A Zn atom occupying a Pt lattice site in rhodium platinum silicide (RhPtSi) [F-43m] (1 in 8) was studied in HISS, where its density of states within about 0.4 eV of the Fermi level equals 0.200 states/eV per atom.